Crystal; Space group; Case; Functional; Remark; Result
zinc indium gallium oxide ZnInGaO4; R3m; La at the Ga position (La_Ga), ordered model, neutral; GGA-PBEsol; its small supercell probably lowers the symmetry; "d_La–O (3 nearest O) 2.22 Å; La–O stretching force constant for the 3 nearest O neighbors 9.8 eV/Å²; interatomic distance r between La and its 4th–5th closest O atoms 2.29 Å; radial spring constant between lanthanum and the 4th to 5th closest oxygen atoms 6.1 eV/Å²"
β-Ga2O3; -; La at the Ga position (La_Ga), octahedral Ga site, neutral; HSE06; -; "d(La–O) for the 6th nearest O atom 2.43 Å; k_stretch(La–O) for the 6th nearest O 3.9 eV/Å²"
MgO; Fm-3m; La on Mg's site, charge +1; r²SCAN; -; "d_La–O (6 nearest O) 2.28 Å; La–O stretching force constant for the 6 nearest O neighbors 8.2 eV/Å²"
corundum (Al2O3); -; La at the Al position (La_Al), neutral, La relaxed off the site; r²SCAN; -; "La–O distance for the 3 nearest O atoms among the neighbors of La and of its initial site 2.14 Å; La–O bond-stretching force constant k (3 closest O among the neighbours of La and of its original site) 15.0 eV/Å²; La–O distance (4th to 6th nearest O among the neighbors of La and of its initial site) 2.48 Å; La–O stretching force constant for the 4th to 6th nearest O among the neighbors of La and of its initial site 2.8 eV/Å²"